DFT results

Crystal  Symmetry  Case  Functional  Remark  Result
added helium atom in amorphous Ta<sub>4</sub>N<sub>5</sub>  -  in one cell, at the highest saddle of the easiest endless path, with nearby atoms N 1.95, N 1.96, Ta 2.15, N 2.19, N 2.23, Ta 2.28, Ta 2.63, Ta 2.71 Å away, without zero-point energy  DFT (r2SCAN)  not checked against measurements; a cell of the glass isn't fully settled; the settled glass's own saddles weren't calculated, which makes the barrier unsure; for H in metallic glasses such barriers are mostly above the measured ones; a learned potential made the glass  permeation activation energy E<sub>perm</sub> per helium atom, from the gas phase 3.23 eV; diffusion activation energy E<sub>D</sub> 2.35 eV
4H-SiC  P6<sub>3</sub>mc  Pt-on-Si substitution, 4H polytype, charge 0, spin 1, on the hexagonal site of Si, about Cs symmetry, nucleus: C with 4 Si at 1.88 to 1.89 Å, 4.75 Å from the atom with the most spin, mean of 2 alike  PBEsol on HSE06 geometries  the ground state is unsure  carbon-13 contact hyperfine coupling 6.64 MHz; dipolar ¹³C hyperfine coupling constant T (A∥ = a<sub>iso</sub> + 2T) 1.17 MHz; atomic spin population (Voronoi partitioning) 0.022 electrons
dimerized Si(100) (2×1) fully covered by OH/H pairs, one per dimer, with the OH groups in line along one side of the row  -  N atom (in C4H12NSi; bonded to 2 C and Si; accepting an H bond from O) of the adsorbed product of the step O-H* + SiH2(NEt2)2 → O-SiH2(NEt2)* + HNEt2, θ = 0.85 nm⁻²  HSE06 ΔSCF on r2SCAN+rVV10 geometries  its lab check passed, but had no case like this; the surface is metastable, as it has a lower form; the product may have lower forms  N 1s core ionization energy (relative to the vacuum level of the surface with no adsorbate, calibrated using one experimental peak) 403.50 eV
amorphous SiOCN with 11% H (modelled as Si40O40N18C10H14)  -  reaction Si-C + H2S → Si-SH + H-C of one molecule with one Si-C bond, at one 2.03 Å bond picked for a low transition state, with the attacked Si bonded to 1 O, 1 N and 2 C, and the leaving C to 4 Si at angles of 99°, 115° and 116° to the bond  rev-vdW-DF2 on r2SCAN+rVV10 geometries  not checked against measurements; the glass is a bond-switching model  reactant complex energy with respect to the isolated molecule and the empty glass -0.55 eV